DFT results

We ran r2SCAN+rVV10 on P42/n Nb3Si(100) on R-3m MoB2(10-11) and found that its work of separation is 4.59 J/m², its shortest distance across is 2.11 Å and its contact potential is -1.53 eV.

When P-62m Pd2Si(11-21) on I4/m Ti5Te4(110) is calculated with r2SCAN+rVV10, the work of separation is 1.34 J/m², the shortest distance across is 2.50 Å and the contact potential is 1.31 eV.

When FeP2(101) (Pnnm) on a HfO2(001) (P42/nmc) substrate is calculated with r2SCAN+rVV10, the work of separation is 1.19 J/m², the shortest distance across is 1.72 Å and the interface dipole is 0.252 eV.

When P-3m1 HfTe2(0001) on Pm-3m NiAl(110), fit 2 is calculated with r2SCAN+rVV10, the work of separation is 0.541 J/m², the shortest distance across is 2.66 Å and the contact potential is 0.0507 eV.

We ran r2SCAN+rVV10 on YB2(11-20) (P6/mmm) on a ZnAl2O4(110) (Fd-3m) substrate (remark: this method failed a lab check: work of separation) and found that its work of separation is 2.89 J/m².

When P42/mnm TiO2(101) on Pnma GeS(100) is calculated with r2SCAN+rVV10, the work of separation is 0.379 J/m², the shortest distance across is 2.80 Å and the interface dipole is -0.0178 eV.

When RuAl(110) (Pm-3m) on a ScRh3(100) (Pm-3m) substrate is calculated with r2SCAN+rVV10, the work of separation is 4.52 J/m², the shortest distance across is 2.37 Å and the contact potential is -0.168 eV.

When Cu3Au(111)/ThO2(111) (fluorite structure) is calculated with r2SCAN+rVV10 (remark: this method failed a lab check: a work of adhesion's change between two substrates), the work of separation is 0.850 J/m², the work of adhesion (at most twice the metal's surface energy) is 0.852 J/m² and the contact angle is 118 degrees.

When Pt(110) (Fm-3m) on an AgGaS2(101) (I-42d) substrate is calculated with r2SCAN+rVV10 (remark: this method failed a lab check: work of separation), the work of separation is 2.06 J/m².

We ran r2SCAN+rVV10 on NiTe2(0001) (P-3m1) on a CaCO3(0001) (R-3c) substrate (remark: this method failed a lab check: work of separation) and found that its work of separation is 0.251 J/m².

When F-43m GaP(100) on P21/c La2Si2O7(011), fit 2 is calculated with r2SCAN+rVV10, the work of separation is 1.28 J/m², the shortest distance across is 1.93 Å and the interface dipole is 3.47 eV.

When LaTe(100) (Fm-3m) on a Ni3P(110) (I-4) substrate is calculated with r2SCAN+rVV10, the work of separation is 1.90 J/m², the shortest distance across is 2.49 Å and the contact potential is -1.92 eV.

We ran r2SCAN+rVV10 on Ca5P3O12F(0001) (P63/m) on an Al2O3(0001) (R-3c) substrate and found that its work of separation is 1.51 J/m², its shortest distance across is 1.85 Å and its interface dipole is -1.86 eV.

We ran r2SCAN+rVV10 on KZnF3(110) (Pm-3m) on a ZrO2(110) (Fm-3m) substrate and found that its work of separation is 1.34 J/m², its shortest distance across is 1.90 Å and its interface dipole is 1.51 eV.

When Na(110) (Im-3m) on a ZrB12(100) (Fm-3m) substrate, fit 4 is calculated with r2SCAN+rVV10, the work of separation is 1.46 J/m², the shortest distance across is 2.44 Å and the contact potential is -1.94 eV.

We ran r2SCAN+rVV10 on Cmcm ZrSi2(010) on Cmcm TiSi2(010), fit 2 and found that its work of separation is 4.74 J/m², its shortest distance across is 2.79 Å and its contact potential is -1.77 eV.